| Compound | Space group | Method | Remark | Result |
|---|---|---|---|---|
| AgGaGeS4 | I-4 | DFT-r2SCAN | without LO-TO splitting | highest phonon wavenumber at q = 0 (without LO–TO splitting) 391 cm⁻¹ |
| olivine-type LiMnAsO<sub>4</sub> | - | r2SCAN+U | - | mean vibrational wavenumber of the Li sublattice 292 cm⁻¹; mean vibrational wavenumber of the Mn sublattice 189 cm⁻¹; mean vibrational wavenumber of the As sublattice 326 cm⁻¹; mean vibrational wavenumber of the O sublattice 446 cm⁻¹ |